Ta₄Sr₅O₁₅ (space group P3̄m1), electrons | r2SCAN + spin-orbit coupling | maximum power factor per unit relaxation time (PF/τ) at 300 K: 6.0 ×10¹⁰ W/(m K² s) | maximum power factor per unit relaxation time (PF/τ) at 600 K: 20 ×10¹⁰ W/(m K² s) | maximum power factor per unit relaxation time (PF/τ) at 900 K: 33 ×10¹⁰ W/(m K² s)
Zn₂SiO₄ (space group I4̄2m), holes | r2SCAN + spin-orbit coupling | maximum power factor per unit relaxation time (PF/τ) at 300 K: 11 ×10¹⁰ W/(m K² s) | maximum power factor per unit relaxation time (PF/τ) at 600 K: 27 ×10¹⁰ W/(m K² s) | maximum power factor per unit relaxation time (PF/τ) at 900 K: 39 ×10¹⁰ W/(m K² s)
PdGeS₃ (space group C2/m), holes | r2SCAN + spin-orbit coupling (remark: The undoped crystal's own electrons and holes change the coefficient by 10 μV/K or more up to 10¹⁸ per cm³ at 900 K, and the second set's often at heavier doping and lower temperature too. Those values hang on the gap, and on giving electrons and holes the same relaxation time. r2SCAN usually makes a gap too narrow. HSE06 gives these bands a gap of 2.22 eV) | peak τ-scaled power factor σS²/τ at 300 K under the constraint abs(S) ≥ 100 μV K⁻¹: 6.7 ×10¹⁰ W/(m K² s)
In₂Ag₂Te₃Se (space group C2), electrons | r2SCAN + spin-orbit coupling (remark: The undoped crystal's own electrons and holes change the coefficient by 10 μV/K or more up to 10¹⁸ per cm³ at 900 K, and the second set's often at heavier doping and lower temperature too. Those values hang on the gap, and on giving electrons and holes the same relaxation time. r2SCAN usually makes a gap too narrow. HSE06 gives these bands a gap of 0.79 eV) | peak τ-scaled power factor σS²/τ at 900 K under the constraint abs(S) ≥ 100 μV K⁻¹: 4.8 ×10¹⁰ W/(m K² s)